Computed values

amorphous SiO2 network, one triplet O2 molecule, in the ring of 8 Si and 8 O atoms forming one cell's bottleneck, centred 2.06 Å from the nearest atom of the undisturbed network, closest approach 2.56 Å (O to O) by rev-vdW-DF2 on r2SCAN+rVV10 geometries (remark: not checked against measurements; a learned potential made the glass; the search can miss sites where the gas takes an electron or reacts) → barrier to permeation (highest point of the easiest path through the glass, relative to the free gas) 0.80 eV, barrier to diffusion (highest point of the easiest path through the glass, relative to the lowest site) 1.07 eV
SiOₓ glass (x = 1.5, simulated as Si44O66), one H2 molecule, diffusion bottleneck of a single cell, in an Si6O6 ring, centered 2.23 Å from the closest atom of the guest-free glass, closest contact d(H–O) = 2.46 Å by rev-vdW-DF2 on r2SCAN+rVV10 geometries (remark: not checked against measurements; the glass is a bond-switching model) → barrier to permeation (highest point of the easiest path through the glass, relative to the free gas) 0.35 eV, barrier to diffusion (highest point of the easiest path through the glass, relative to the lowest site) 0.50 eV